{"compound": "alpha-cristobalite SiO₂ (101) surface carrying 4.9 × 10¹⁴ single silanols/cm²", "system": "band of the antisymmetric C-H stretch of CH3 bonded to N (the lower in wavenumber of 2 such; 3 modes per cell) at the reacting site after the step O-SiMe3* + Sn(NMe2)4 → O-Sn(NMe2)3* + SiMe3(NMe2) (earlier: SiMe3(NMe2) binds at O-H and loses NMe2 as HNMe2), 1.6 nm² cell", "method": "rev-vdW-DF2", "remark": "the product may have lower forms", "mean length of the stretching bonds [Å]": 1.106}